{"compound": "monoclinic HfO2", "space_group": "P21/c", "system": "C on O's site next to C on O's site, charge 0, on the O site with 4 Hf at 2.14 to 2.25 Å and the O site with 3 Hf at 2.04 to 2.14 Å, atom: Hf with 5 O at 2.02 to 2.42 Å and 2 C at 2.14 to 2.18 Å, 2.1 Å from the defect", "method": "r2SCAN", "ground-state q_Bader(Hf) [e]": 2.42, "shift in the QTAIM atomic charge of Hf from its value in the defect-free crystal [e]": -0.23}